bare Ru(0001) slab, reaction RuCpEt(CO)2 → Ru(C5H5)Et(CO)* + CO* (RuCpEt(CO)2 = dicarbonyl(cyclopentadienyl)(ethyl)ruthenium) at a full inhibitor layer of bis(dimethylamino)dimethylsilane (bound by SiMe2(NMe2)2 → SiC6H17N2* + ½ H2; 1.9 per nm²), less one molecule per cell,, at a gas pressure of 10 Pa, in a 1.57 nm² simulation cell | transition-state theory on rev-vdW-DF2//r²SCAN+rVV10 (remark: not checked against measurements; an unconfirmed saddle; with estimated vibrations) | log10 of the net rate per site in s⁻¹, ignoring competing reactions (150 °C): 4.2 | log10 of the net rate per site in s⁻¹, ignoring competing reactions (250 °C): 4.2 | log10 of the net rate per site in s⁻¹, ignoring competing reactions (350 °C): 4.1
H_i in amorphous InGaZnO₄ generated with a cooling rate of 270 K/ps | HISS (remark: a learned potential made the glass; leaves out levels buried in the valence band) | standard deviation over sites of the filled Kohn-Sham level of H (charge -1): 0.24 eV
gas-phase HCl activation by IrH(CO)₃ through oxidative addition to yield IrH₂Cl(CO)₃ | ωB97M-V//ωB97X-D3(BJ) (remark: this method missed its lab check on transition metals' reaction enthalpies) | reaction enthalpy at 298 K: -93.2 kJ/mol | Gibbs energy of reaction at 100 °C and 1 bar: -37.6 kJ/mol | Gibbs energy of reaction at 200 °C and 1 bar: -22.1 kJ/mol | Gibbs energy of reaction at 300 °C and 1 bar: -6.6 kJ/mol | Gibbs energy of reaction at 400 °C and 1 bar: 8.8 kJ/mol
HfO2 (Pca21), Si on Hf's site next to interstitial H, in its lowest form at each charge | hybrid DFT (HSE06) (remark: not checked against measurements) | change in formation energy at a hydrostatic volume change of -1.5% (charge +1, Fermi level at the valence band top): -34 meV | change in formation energy at a hydrostatic volume change of +1.5% (charge +1, Fermi level at the valence band top): 4 meV | change in formation energy at -2% biaxial strain in the (001) plane (charge +1, Fermi level at the valence band top): -85 meV | change in formation energy at +2% biaxial strain in the (001) plane (charge +1, Fermi level at the valence band top): -117 meV | change in formation energy at -1% strain under uniaxial stress along [100] (charge +1, Fermi level at the valence band top): 111 meV | change in formation energy at +1% strain under uniaxial stress along [100] (charge +1, Fermi level at the valence band top): -137 meV